Simulation summary

According to r²SCAN+rVV10, the reaction Si-H + HBr → Si-Br + H2 of one molecule with one Si-H bond in hydrogenated amorphous silicon carbonitride (a-SiCN:H, 21 at.% H, Si46N32C26H28 cell) (at one 1.49 Å bond picked for a low transition state, with the attacked Si bonded to H at 1.49, N at 1.77, C at 2.01 and C at 2.08 Å, and the leaving H to 1 Si) (remark: the glass is a bond-switching model; this glass's gap and easiest reactions may be those of defects; the molecule splits at another bond first) has a change in zero-point energy on reaction, from the free gas and the empty glass to the reacted glass and the free by-product of -0.10 eV.

According to r2SCAN, an interstitial metal atom, Mo, in a-SiN:H with hydrogen concentration of 20 at.% (q = 0, average of the lowest-energy sites of the cells) (remark: the glass is a bond-switching model) has a total magnetisation of 1 Bohr magnetons.

At the r²SCAN ΔSCF on r²SCAN+rVV10 geometries level, a C atom (bonded to 3 H and In; one of 2 alike) of intact adsorbed InMe2Cl on α-cristobalite SiO2(101) with 4.9 single silanols per nm² (coverage 0.61 per nm²) (remark: not checked against measurements) shows a core-level C 1s binding-energy shift (relative to C bonded to 3 H and In in gaseous InMe2Cl) of -0.72 eV, an initial-state part of the C 1s shift (relative to C bonded to 3 H and In in gaseous InMe2Cl) of -0.17 eV and a final-state (screening) part of the C 1s shift (relative to C bonded to 3 H and In in gaseous InMe2Cl) of -0.55 eV.

At the r²SCAN+rVV10 level, polar Pca2₁ ZrO2 containing Ba on 6.25% of cation sites together with compensating O-site vacancies on 3.12% of O sites ((111)-oriented film at 0% epitaxial strain, biaxial, one Zr30Ba2O62 special quasirandom structure, uniform switching through the Pbcm phase, oxygen ions passing through the cation planes) (remark: this method missed its lab check; real films switch at far lower fields) shows an intrinsic coercive field from max. dE/dP along the path, forward switching of 16.0 MV/cm and an intrinsic coercive field from the maximum slope of the switching path, backward of 14.2 MV/cm.

According to r²SCAN with half a core hole, an O atom (neighbours Ga at 1.85 Å (which has 5 O), Ga at 1.87 Å (4 O), Ga at 2.02 Å (5 O); 1.45 Å from the defect) at an O vacancy (charge +2; the missing O was bonded to 3 Ga; nearest metals Ga at 1.8 Å, Ga at 2.0 Å, Ga at 2.4 Å, Ga at 3.2 Å and Ga at 3.2 Å) in amorphous Ga-Zn oxide (Ga:Zn = 5:1) (1 eV broadening, energy scale calibrated to ZnO's measured peak) (remark: such values missed their lab check; a learned potential made the glass) has an O K-edge absorption threshold (taken at a cross-section of 0.25 Mb) of 532.64 eV, a centre of gravity of the oxygen K-edge X-ray absorption spectrum over 528–548 eV of 539.47 eV, an O K-edge XAS peak position (1st of 5 peaks) of 534.5 eV, an O K-edge NEXAFS peak energy (2nd peak out of 5) of 537.4 eV, an energy of the 3rd of 5 peaks in the O K-edge XAS spectrum of 541.8 eV and a photon energy of the 4th of 5 absorption maxima at the oxygen K edge of 543.4 eV.

According to r²SCAN+rVV10, a short-circuited TiN(111)/Hf0.5Zr0.5O2(001)/TiN(111) capacitor with a polar Pca2_1 film and N-terminated electrodes (8-cation-plane film, ordered alloy, TiN (rock salt) strained in-plane to the film, abrupt interfaces, single domain, P referenced to cubic fluorite, top interface short of 1/2 O per outermost cation, P pointing toward the top interface) (remark: the same calculation in HSE06 missed its lab check; an electrode reconstructed) has an electron SBH at the interface on the tail side of the polarization vector of 2.51 eV, an n-type Schottky barrier with polarisation pointing towards the interface of 2.67 eV, a hole Schottky barrier height with polarization pointing away from the interface of 2.13 eV and a Schottky barrier for holes ΦBp (P toward the contact) of 1.96 eV.

At the PBE0-D3(BJ)//ωB97X-D3(BJ) level, the reactant complex of the gas-phase abstraction W((CH3)3CN)2(N(CH3)2)2 + H → W((CH3)3CN)2(CH3NCH2)(N(CH3)2) + H2 (doublet spin state) (remark: not checked against measurements) shows a H(298 K) − ΣH(free reactants, 298 K) of -40.5 kJ/mol.

At the r2SCAN level, an extra Ge atom in organosilicate low-k glass (SiCOH) with one methyl group bonded to each Si (total charge 0, sample mean over the set of cells) (remark: the glass is a bond-switching model) shows a Bader charge of germanium (Ge) at the saddle point of the diffusion hop of 0.20 e, a transition-state total magnetic moment for migration of 0.0 Bohr magnetons, a first-neighbor distance of Ge at the saddle point for migration of 1.81 Å and a glass strain energy at the top of the migration barrier of 0.95 eV.

At the ωB97M-V/SMD//B3LYP-D4 level, aqueous-phase Si–H scission by NH2O⁻ in the Si(SiH3)2F-H cluster model of Si (3 added explicit waters, c(etchant) = 1 mol/L, along the associative path) (remark: this method missed its lab check; the change with temperature is unreliable) shows a largest free energy barrier at 80 °C measured from the reactants or any preceding on- or off-pathway minimum of 78.4 kJ/mol and a lg(k/s⁻¹) per bond from Eyring theory at 80 °C and c(etchant) = 1 mol/L of 1.3.

At the r²SCAN on r²SCAN+rVV10 geometries level, intact adsorbed H2O2 on hydroxylated m-HfO2(001) at a bridging OH coverage of 7.6 nm⁻² (surface coverage 0.95 nm⁻²) shows a vacuum level with the adsorbate relative to that of the adsorbate-free surface of -0.17 eV.

At the rev-vdW-DF2 level, the reaction WCl6* + Si* → WCl5* + SiCl* on Si-terminated tetragonal WSi2(112) precovered with 14.5 Si per nm² (slab cell with a surface area of 1.24 nm²) (remark: this method missed its lab check on clean surfaces' barriers; the layer rearranges into a lower form than its reference; an adsorbed state may be short-lived; the surface itself rearranges; the search may have missed a lower arrangement of the layer) shows a reaction barrier referenced to the separately adsorbed reactants of 1.02 eV.

According to HISS, SiO2/Si(001) interface with a nearby oxygen vacancy (a-SiO2 side of interface 1, d = 1.1 Å) (remark: one site in one model; one charge is only metastable; the same calculation in HSE06 missed its lab check) has a defect level (+2/0) above EV of silicon of -0.54 eV and a defect level (+1/0) above EV of silicon of -1.79 eV.